Crystal & Symmetry & Method & Remark & Result \\
\hline
RuNiGaAl & Pmmm & BEEF-vdW & - & calculated band gap 0.00 eV \\
Ba$_4$SeSH$_4$ & Cmmm & optB88-vdW & - & shear modulus (Hill average) 17.53 GPa; Young's modulus (Hill average) 45.49 GPa; highest zone-centre vibration of the computed cell 934.4 cm⁻¹; energy of mixing from Ba2SeH2 and Ba2SH2 in the I4/mmm structure 3.897 meV/atom; Poisson's ratio (Hill average) 0.298; longitudinal speed of sound in a polycrystal 3.651 km/s \\
In$_4$NAs$_3$ & Amm2 & PET-OMAD-S (machine-learned potential) & - & lowest optical phonon at the zone centre (negative if imaginary) 20.35 cm⁻¹ \\
Mg2ScZrAu2Cu2 & P-4m2 & vdW-DF3-opt2 & - & formation energy -0.46 eV per atom \\
Ge$_3$C & P$\bar{4}$m2 & HSE06 & - & density of states within about 0.2 eV of the Fermi level 0.022 states/eV per atom \\
ordered Hg$_{0.75}$Zn$_{0.25}$Se & R3m & SG4 & without LO-TO splitting & highest zone-center phonon frequency 214 cm⁻¹ \\
Sb2SiO5 & Cmc21 & MACE-MPA-0 (machine-learned potential) & without LO-TO splitting & highest zone-center phonon frequency 998 cm⁻¹ \\
RbKNaTiOF5 & Imm2 & PBEsol & - & volume 14.8 Å³ per atom \\